r²SCAN run on VAsP in C2/m finished: N_3d(E_F) of V in states/(eV·V atom) = 0.30, N_4s(E_F) of As in states/(eV·As atom) = 0.002, N_4p(E_F) of As in states/(eV·As atom) = 0.043, N_3p(E_F) of P in states/(eV·P atom) = 0.030
r²SCAN run on YRuIrGe2 in I-4m2 finished: N_4d(E_F) of Y in states/(eV·Y atom) = 0.48, N_4d(E_F) of Ru in states/(eV·Ru atom) = 0.44, N_5d(E_F) of Ir in states/(eV·Ir atom) = 0.24, N_4s(E_F) of Ge in states/(eV·Ge atom) = 0.026, N_4p(E_F) of Ge in states/(eV·Ge atom) = 0.13